Simulation summary

* P63mc 4H-SiC with 0.781% substitution of C by Bi (3.8×10²⁰ cm⁻³), dopants: neutral and periodic, site: hexagonal, neighbors: 4 Si, lattice: undoped r2SCAN, site symmetry: 3m, SOC: off: TASK on r²SCAN geometries (remark: not checked against measurements; another form is close in energy, and other methods may prefer it; its carriers are neither clearly free nor bound) calculated mean energy of the majority-spin Bi p level in the gap (above the valence band edge) 0.37 eV, calculated bottom of the majority-spin Bi p level in the gap (above the valence band edge) 0.12 eV, calculated top of the majority-spin Bi p level in the gap (above the valence band edge) 0.65 eV, filling of the majority-spin Bi p level in the gap 100 %, share on Bi of the majority-spin Bi p level in the gap 28 %